formula & space group & case & theory & remark & result \\
\hline
tetragonal AlRu3Ti2 & P4/mmm & - & mBEEF & - & cell volume per atom 13.9 Å^3/atom \\
monoclinic BiLaNa2S3Te & Pm & -0.5% uniaxial strain along [001] & r²SCAN & - & cell volume per atom 26.9 Å^3/atom \\
trigonal ClCsO6Ti & P312 & - & DSH & - & calculated electronic band gap 4.80 eV \\
cubic BCSc6Sn2 & Fm-3m & - & LDA & - & calculated electronic band gap 0.00 eV \\
tetragonal Ga3Os & P42/mnm & - & N12 & - & cell volume per atom 17.4 Å^3/atom \\
Sr3Ag2Zn & P2/m & - & r²SCAN & - & near-Fermi-level density of states (DOS, window half-width ≈ 0.4 eV) 0.731 states/eV per atom; ω_max(Γ) of the simulation cell 125.8 1/cm \\
monoclinic Pt4S5Se3 & Pm & - & rev-vdW-DF2 & doubtful & CBM effective mass 0.25 mₑ \\
MgZnK2F6 & Fm-3m & - & GGA-PBEsol & - & bulk elastic modulus 76 GPa \\